Compound; Symmetry; System; Functional; Result
Na6Fe2(CO3)4(SO4); Fddd, No. 70; -; r2SCAN+U; net spin moment 0.0 μB per atom
Ca3Au3In; Pnma, No. 62; -; DFT-r2SCAN; theoretical E_gap with SO coupling 0.00 eV
Sr2GaAlS5; Cmc21, No. 36; -; r2SCAN shifted to the HSE06 gap; "na(589 nm) 2.39; n (E ∥ b, λ = 589 nm) 2.32; real part of the refractive index for E ∥ c at 589 nm 2.39"
Co4Ni2Ir3; C2/m, No. 12; 193Ir nuclear gamma resonance (NGR) spectrum; DFT-r2SCAN; average isomer shift relative to Ir metal 0.75 mm/s
RbPb2F7; Cmmm, No. 65; -; DFT-r2SCAN; "shortest Pb–F distance 2.23 Å; shortest Rb–F distance 3.08 Å"
Li4Mn3Fe3Sb2O16; P1, No. 1; -; r2SCAN+U; "abs(m_spin) on Mn (SOC) 3.31 Bohr magnetons; abs(m_spin) on Fe (SOC) 3.96 Bohr magnetons; net spin moment with SOC 3.00 μB per formula unit"
SrPtGeO5; C2/c, No. 15; -; DFT-r2SCAN; theoretical electronic band gap 0.5 eV
WRh6Pt2; C2/m, No. 12; -; DFT-r2SCAN; "5d-projected electron count per W site in the occupied bands 4.7; band center ε_5d − EF of occupied W states -3.55 eV; 4d-projected electron count per Rh site in the occupied bands 8.2; band center ε_4d − EF of occupied Rh states -2.97 eV; 5d-projected electron count per Pt site in the occupied bands 8.8; band center ε_5d − EF of occupied Pt states -4.10 eV"